O₂Si in C2/m was studied in r2SCAN, where its formation energy per atom equals -3.0 eV/atom. Experimentally, O2Si (alpha quartz, P3121) has a formation enthalpy of -910.94 kJ/mol, or -3.1471 eV/atom. Within r2SCAN+rVV10, Mn6Al5Si6 in I4mm is found to have a formation energy per atom of -0.3 eV/atom. NaGaSi7 in C2/m was studied in r2SCAN, where its formation energy per atom equals 0.0 eV/atom. Within r2SCAN+rVV10, Al2VSe2S2 in P-3m1 is found to have a formation energy per atom of -1.1 eV/atom. Within r2SCAN, Ag₄Au₄Cd in I4/mmm is found to have a formation energy per atom of -0.1 eV/atom. Fe₈MnSb₈Ta₇ in F4̄3m was studied in r2SCAN, where its formation energy per atom equals -0.1 eV/atom. S₄Th₆Zn in Cmcm was studied in r2SCAN, where its formation energy per atom equals -1.5 eV/atom. InRh3S6 in I41/amd was studied in r2SCAN+rVV10, where its formation energy per atom equals -0.6 eV/atom. NiO₈Pd₃ in P4₃32 was studied in r2SCAN, where its formation energy per atom equals -0.5 eV/atom. Within r2SCAN+rVV10, AlSb3O6 in P21 is found to have a formation energy per atom of -1.8 eV/atom. LaLi₄Te₄ in P3̄m1 was studied in r2SCAN+D4, where its formation energy per atom equals -1.2 eV/atom. Be₂MnPt₂ in Immm was studied in r2SCAN, where its formation energy per atom equals -0.6 eV/atom. CoSb2-type P₂Rh was studied in r2SCAN, where its formation energy per atom equals -0.7 eV/atom. BeCu₂Te₄Zn in I4̄2m was studied in r2SCAN+rVV10, where its formation energy per atom equals -0.2 eV/atom. Within r2SCAN+rVV10, CoCuSi₃₀Sr₁₆ in Pmm2 is found to have a formation energy per atom of -0.4 eV/atom. CaCo₂O₄ in P6̄ (without spin polarization) was studied in r2SCAN, where its formation energy per atom equals -1.8 eV/atom.